Calculated properties

ordered Mg₀.₂₅Cd₀.₇₅Se₀.₂₅S₀.₇₅ (R3m, No. 160) by r2SCAN+D3(BJ)-ATM -> enthalpy of formation -1.02 eV per atom
Sc₂C (Fd-3m, No. 227) by DFT-PBEsol -> atomic volume 17.2 Å³/atom